DFT results

formula, symmetry, system, theory, net moment [μB/atom]
MnRuRhGa, R3m, under 6 GPa pressure, DFT-HSE06, 0.00